First-principles data

InGaZnO₄ (amorphous, low density, 5.53 g/cm³), Ga atom (neighbours O at 1.80, 1.81, 1.83 and 1.93 Å; nearest metal Ga at 2.85 Å; 1.8 Å from the defect) at an O vacancy (charge +2; the missing O was bonded to 2 Ga and 1 Zn; nearest metals Ga at 1.8 Å, Zn at 2.0 Å, Ga at 2.1 Å, Ga at 3.3 Å and Ga at 3.7 Å) by DFT (r2SCAN) (remark: such values missed their lab check; a learned potential made the glass) -> C_Q(⁷¹Ga) 23.2 MHz, electric field gradient asymmetry parameter 0.56
non-crystalline In–Ga–Zn oxide with [In]:[Ga]:[Zn] = 1:2:1, Ga atom (bonded to 4 O; 3.14 Å from the defect) at an O vacancy holding two H (charge +2; as one H on metal and a hydroxyl; the missing O was bonded to 1 In, 2 Ga and 1 Zn; nearest metals Ga at 1.7 Å, Ga at 2.2 Å, In at 2.4 Å, Zn at 2.5 Å and Zn at 3.6 Å) by HSE06 on r2SCAN geometries (remark: such values missed their lab check; a learned potential made the glass) -> C_Q(⁷¹Ga) -9.0 MHz
non-crystalline In–Ga–Zn oxide with [In]:[Ga]:[Zn] = 5:1:3, Ga atom (bonded to 4 O; 3.43 Å from the defect) at an O vacancy (charge 0; the missing O was bonded to 1 Ga and 2 Zn; nearest metals Ga at 1.6 Å, Zn at 1.7 Å, Zn at 1.8 Å, In at 3.0 Å and Ga at 3.4 Å) by LAK on r2SCAN geometries (remark: such values missed their lab check; a learned potential made the glass) -> C_Q(⁷¹Ga) -10.7 MHz
amorphous Ga-Zn oxide (Ga:Zn = 2:1), Ga atom (bonded to 4 O; 3.92 Å from the defect) at interstitial H (charge -1; as a hydroxyl; nearest metals Ga at 2.4 Å, Zn at 2.4 Å, Ga at 2.7 Å, Ga at 2.9 Å and Ga at 2.9 Å) by DFT (r2SCAN) (remark: such values missed their lab check; a learned potential made the glass; metals trap two of the electrons, and in HSE06 such forms are almost never as stable as charge +1; includes a lasting rearrangement of the glass) -> C_Q(⁷¹Ga) -10.6 MHz, electric field gradient asymmetry parameter 0.55
non-crystalline In–Ga–Zn oxide with [In]:[Ga]:[Zn] = 2:1:1, Ga atom (bonded to 4 O; 2.61 Å from the defect) at interstitial H (charge +1; as a hydroxyl; nearest metals In at 2.6 Å, Ga at 2.6 Å, In at 2.7 Å, Ga at 2.8 Å and In at 2.8 Å) by LAK on r2SCAN geometries (remark: such values missed their lab check; a learned potential made the glass; the sign means little, as η is near 1) -> C_Q(⁷¹Ga) -19.6 MHz
Ga₂O₃ in the amorphous phase, Ga atom (bonded to 4 O; 2.94 Å from the defect) at interstitial H (charge -1; as a hydroxyl; nearest metals Ga at 2.4 Å, Ga at 2.5 Å, Ga at 2.5 Å, Ga at 2.6 Å and Ga at 2.9 Å) by DFT (r2SCAN) (remark: such values missed their lab check; a learned potential made the glass; metals trap two of the electrons, and in HSE06 such forms are almost never as stable as charge +1) -> C_Q(⁷¹Ga) -14.8 MHz, electric field gradient asymmetry parameter 0.06
amorphous In-Ga-Zn oxide (In:Ga:Zn = 1:4:1), Ga atom (bonded to 4 O at 1.84 to 1.87 Å), defect-free, quenched sample 1 by DFT (r2SCAN) (remark: such values missed their lab check; a learned potential made the glass) -> C_Q(⁷¹Ga) 24.3 MHz, electric field gradient asymmetry parameter 0.66
non-crystalline In–Ga–Zn oxide with [In]:[Ga]:[Zn] = 2:2:1, Ga atom (bonded to 5 O; 2.84 Å from the defect) at interstitial H (charge -1; as a hydroxyl; nearest metals Zn at 2.3 Å, Zn at 2.4 Å, Ga at 2.7 Å, Zn at 2.7 Å and Ga at 2.7 Å) by LAK on r2SCAN geometries (remark: such values missed their lab check; a learned potential made the glass; the structure isn't a minimum in HSE06; metals trap two of the electrons, and in HSE06 such forms are almost never as stable as charge +1) -> C_Q(⁷¹Ga) 11.1 MHz
amorphous InGaO_x (In/Ga = 2/1), Ga atom (bonded to 5 O; 3.67 Å from the defect) at an O vacancy holding one H (charge +1; as H on metal; the missing O was bonded to 3 In and 1 Ga; nearest metals In at 2.1 Å, Ga at 2.1 Å, In at 2.4 Å, In at 2.6 Å and In at 3.3 Å) by LAK on r2SCAN geometries (remark: such values missed their lab check; a learned potential made the glass) -> C_Q(⁷¹Ga) -13.8 MHz
non-crystalline In–Ga–Zn oxide with [In]:[Ga]:[Zn] = 1:3:2, Ga atom (bonded to 5 O; 1.99 Å from the defect) at an O vacancy holding one H (charge -1; as H on metal; the missing O was bonded to 1 Ga and 3 Zn; nearest metals Ga at 1.6 Å, Zn at 1.6 Å, Ga at 2.0 Å, Ga at 3.2 Å and Ga at 3.3 Å) by DFT (r2SCAN) (remark: such values missed their lab check; a learned potential made the glass; it may ionize in a larger cell; metals trap two of the electrons, and in HSE06 such forms are almost never as stable as charge +1) -> C_Q(⁷¹Ga) -15.5 MHz, electric field gradient asymmetry parameter 0.84
amorphous InGaO_x (In/Ga = 3/1), Ga atom (bonded to 4 O at 1.84 to 1.88 Å), sample 4, generated by quenching, no defect introduced by HSE06 on r2SCAN geometries (remark: such values missed their lab check; a learned potential made the glass) -> C_Q(⁷¹Ga) 17.9 MHz
amorphous InGaO_x (In/Ga = 1/1), Ga atom (bonded to 4 O at 1.80 to 1.96 Å), sample 3, generated by quenching, no defect introduced by r2SCAN with semicore states (remark: such values missed their lab check; a learned potential made the glass) -> C_Q(⁷¹Ga) 25.1 MHz
non-crystalline In–Ga–Zn oxide with [In]:[Ga]:[Zn] = 1:1:2, Ga atom (with a share of the trapped electrons; neighbours O at 1.90, 1.93 and 2.14 Å; nearest metal Ga at 2.55 Å; 1.46 Å from the defect) at an O vacancy (charge 0; the missing O was bonded to 2 Ga and 1 Zn; nearest metals Ga at 1.5 Å, Ga at 1.8 Å, Ga at 3.2 Å, Zn at 3.3 Å and Zn at 3.4 Å) by DFT (r2SCAN) (remark: such values missed their lab check; a learned potential made the glass; includes a lasting rearrangement of the glass; the sign means little, as η is near 1) -> C_Q(⁷¹Ga) 21.7 MHz, electric field gradient asymmetry parameter 0.98
amorphous InGaO_x (In/Ga = 1/5), Ga atom (bonded to 4 O; 3.71 Å from the defect) at interstitial H (charge -1; as a hydroxyl; nearest metals Ga at 2.4 Å, Ga at 2.4 Å, In at 2.5 Å, In at 2.6 Å and Ga at 3.0 Å) by DFT (r2SCAN) (remark: such values missed their lab check; a learned potential made the glass; metals trap two of the electrons, and in HSE06 such forms are almost never as stable as charge +1) -> C_Q(⁷¹Ga) 14.7 MHz, electric field gradient asymmetry parameter 0.76
non-crystalline In–Ga–Zn oxide with [In]:[Ga]:[Zn] = 4:2:3, Ga atom (bonded to 5 O; 3.56 Å from the defect) at an O vacancy holding one H (charge +1; as H on metal; the missing O was bonded to 1 In, 1 Ga and 1 Zn; nearest metals Ga at 1.9 Å, Zn at 2.3 Å, In at 2.6 Å, Zn at 3.0 Å and In at 3.5 Å) by DFT (r2SCAN) (remark: such values missed their lab check; a learned potential made the glass) -> C_Q(⁷¹Ga) 19.0 MHz, electric field gradient asymmetry parameter 0.28
amorphous GaZnO_x (Ga/Zn = 5/1), Ga atom (bonded to 5 O at 1.86 to 2.07 Å), sample 2, generated by quenching, no defect introduced by HSE06 on r2SCAN geometries (remark: such values missed their lab check; a learned potential made the glass) -> C_Q(⁷¹Ga) -17.9 MHz
non-crystalline In–Ga–Zn oxide with [In]:[Ga]:[Zn] = 10:1:1, Ga atom (bonded to 4 O; 3.01 Å from the defect) at interstitial H (charge +1; as a hydroxyl; nearest metals In at 2.6 Å, In at 2.7 Å, In at 2.8 Å, Ga at 3.0 Å and In at 3.2 Å) by LAK on r2SCAN geometries (remark: such values missed their lab check; a learned potential made the glass) -> C_Q(⁷¹Ga) 15.8 MHz